Compound & Symmetry & Case & Functional & Remark & Result \\
\hline
monoclinic Ga$_{4}$NP$_{2}$As & #8 & under biaxial strain of +1.2% in the (001) plane & SevenNet-0 (machine-learned potential) & - & strain energy per atom 1.850 meV/atom; mean biaxial stress (tension positive) 1.264 GPa \\
tetragonal AlZnPdRh & #99 & +3% uniaxial strain parallel to [110] & PET-MAD-S 1.6 (machine-learned potential) & - & strain energy per atom 7.577 meV/atom; uniaxial tensile stress (negative in compression) 6.073 GPa \\
β-molybdenum disilicide & - & under biaxial strain of -2.4% in the (10-10) plane & r²SCAN & - & strain energy per atom 26.56 meV/atom; mean biaxial stress (tension positive) -13.83 GPa \\
tetragonal Hg$_{3}$CdTe$_{4}$ & #121 & +4.5% shear, axes [001] and [110] & GGA-PBEsol & - & strain energy per atom 4.405 meV/atom; shearing stress 0.929 GPa \\
rhombohedral Sn$_{2}$RbCsO$_{3}$ & #166 & under biaxial strain of -1.6% in the (10-10) plane & r²SCAN+D3(BJ) & - & strain energy per atom 2.503 meV/atom; mean biaxial stress (tension positive) -1.057 GPa \\
tetragonal Sn$_{3}$HfO$_{8}$ & #115 & -1% uniaxial strain parallel to [001] & GGA-PBEsol & - & strain energy per atom 0.571 meV/atom; uniaxial tensile stress (negative in compression) -1.319 GPa \\
orthorhombic ZrMo$_{2}$O$_{8}$ (zirconium molybdate) & #31 & uniaxially strained by +2% along [010], zero transverse strain & GGA-PBEsol & - & strain energy per atom 1.376 meV/atom; uniaxial tensile stress (negative in compression) 1.093 GPa \\
GeAsSe & Pnna & +2.25% uniaxial strain along [010] & rVV10 & - & strain energy per atom 1.913 meV/atom; uniaxial tensile stress (negative in compression) 1.031 GPa \\
hexagonal MoWS$_{4}$ & #187 & -3% uniaxial strain parallel to [11-20] & GFN1-xTB (tight binding) & doubtful: it relaxed to a cell whose proportions differ from the given one's by over 8% & strain energy per atom 8.851 meV/atom; uniaxial tensile stress (negative in compression) -5.685 GPa \\
rhombohedral barium titanium oxide & #160 & +2.25% uniaxial strain parallel to [11-20] & GGA-PBEsol & - & strain energy per atom 3.123 meV/atom; uniaxial tensile stress (negative in compression) 3.757 GPa \\
rhombohedral WSTe & #160 & (0001)-plane biaxial strain: -1.5%, cell clamped out of plane & r²SCAN+D3(BJ) & - & strain energy per atom 7.338 meV/atom; mean biaxial stress (tension positive) -3.698 GPa \\
trigonal HgB$_{2}$C$_{8}$N$_{8}$ & #164 & under biaxial strain of -1.5% in the (0001) plane & rVV10 & - & strain energy per atom 0.907 meV/atom; mean biaxial stress (tension positive) -0.579 GPa \\
tetragonal HfRb$_{2}$IBr$_{5}$ & #107 & +2.25% shear, axes [110] and [001] & PET-OMat-S (machine-learned potential) & doubtful: this method may have relaxed the cell to another structure than the given one & strain energy per atom -2.106 meV/atom; shearing stress 0.057 GPa \\
ScGaAl2N4 & P3m1 & -1% uniaxial strain along [0001] & r²SCAN & - & strain energy per atom 0.942 meV/atom; uniaxial tensile stress (negative in compression) -2.563 GPa \\
monoclinic AlInAu$_{2}$S$_{2}$Se$_{2}$ & #5 & (010)-plane biaxial strain: -3%, cell clamped out of plane & r²SCAN & - & strain energy per atom 15.48 meV/atom; mean biaxial stress (tension positive) -3.514 GPa \\
tetragonal AlB$_{4}$N$_{5}$ & #119 & +1% uniaxial strain parallel to [110] & GFN1-xTB (tight binding) & - & strain energy per atom 0.987 meV/atom; uniaxial tensile stress (negative in compression) 4.600 GPa \\
hexagonal InPt$_{5}$ & #189 & under biaxial strain of +0.8% in the (0001) plane & PET-OMat-S (machine-learned potential) & - & strain energy per atom 1.862 meV/atom; mean biaxial stress (tension positive) 2.349 GPa \\
BaMnGa2Ge & P4/mmm & +2.4% biaxial strain in the (100) plane, other dimensions held & MACE-MPA-0 (machine-learned potential) & - & strain energy per atom 11.32 meV/atom; mean biaxial stress (tension positive) 3.187 GPa \\
pyrite-type zinc peroxide & - & under biaxial strain of +0.5% in the (110) plane & PET-OMat-S+D3(BJ) (machine-learned potential) & - & strain energy per atom 0.332 meV/atom; mean biaxial stress (tension positive) 1.111 GPa \\
CuAu-type copper indium sulfide & - & (110)-plane biaxial strain: +3%, cell clamped out of plane & SevenNet-l3i5+D3(BJ) (machine-learned potential) & - & strain energy per atom 16.48 meV/atom; mean biaxial stress (tension positive) 3.926 GPa \\
trigonal Ga$_{5}$InP$_{3}$Sb$_{3}$ & #156 & under biaxial strain of -3% in the (11-20) plane & GGA-PBEsol & - & strain energy per atom 15.48 meV/atom; mean biaxial stress (tension positive) -3.242 GPa \\
Cu4TiTe4 & I-42m & +1.5% uniaxial strain along [110] & LDA & - & strain energy per atom 1.332 meV/atom; uniaxial tensile stress (negative in compression) 1.253 GPa \\
2H-WSe2 & P63/mmc & +2.25% biaxial strain in the (0001) plane & PET-OMat-S+D3(BJ) (machine-learned potential) & - & strain energy per atom 13.49 meV/atom; mean biaxial stress (tension positive) 4.666 GPa \\
orthorhombic AlGa$_{3}$PAs$_{3}$ & #25 & (001)-plane biaxial strain: +1.5%, cell clamped out of plane & LDA & - & strain energy per atom 5.258 meV/atom; mean biaxial stress (tension positive) 2.539 GPa \\